Simulation summary

ωB97M-V/C-PCM//B3LYP-D4 run on aqueous cleavage of the Hf-O bond of Hf(OH)3-OTi(OH)3 (a cluster model of doped or mixed HfO2) by H2O2 (keeping its O-O bond), extra explicit waters: 3, etchant: 1 M, path: new group binds to the metal first (remark: this method missed its lab check; the change with temperature is unreliable; the metal has fewer neighbors than in many solids, so may react far more easily than its film; the metal may hold too few waters; ωB97M-V's barriers on metals are below measured ones; forms with a further bridge, which can be much lower, were left out) finished: log10(k_Eyring/s⁻¹) per bond at 80 °C with 1 mol/L etchant = -1.9
PBE0-D3(BJ)/SMD//B3LYP-D4 run on the aqueous cleavage of the Ga-P bond of Ga(OH)2(H2O)-PH2 (a cluster model of GaP) by water, 3 further explicit waters, in pure water, hydrolysis (remark: this method missed its lab check; the change with temperature is unreliable; the metal has fewer neighbors than in many solids, so may react far more easily than its film; the metal may hold too few waters; ωB97M-V's barriers on metals are below measured ones) finished: per-bond log10 TST rate (rate in s⁻¹) in water alone at T = 80 °C = 4.2, per-bond log10 TST rate (rate in s⁻¹) in water alone at T = 160 °C = 4.5
ωB97M-V/C-PCM//B3LYP-D4 run on aqueous cleavage of the Si-O bond of Si(OH)3-OCH3 (a cluster model of deposited SiO2) by water, neat H₂O, associative path, 3 added explicit H₂O (remark: this method missed its lab check; the change with temperature is unreliable) finished: per-bond log10 TST rate (rate in s⁻¹) in water alone at T = 80 °C = -3.2, per-bond log10 TST rate (rate in s⁻¹) in water alone at T = 160 °C = -2.0
LC-ωPBE-D3(BJ)/SMD//B3LYP-D4 run on aqueous reaction between the HF₂⁻ anion and Si(OH)₃-CH(SiH₃)₂ (a cluster analogue of SiC or SiCO) that breaks the Si–C linkage, extra explicit waters: 3, etchant: 1 M, mechanism: associative (remark: this method missed its lab check; the change with temperature is unreliable) finished: log10(k_Eyring/s⁻¹) per bond at 80 °C with 1 mol/L etchant = -9.0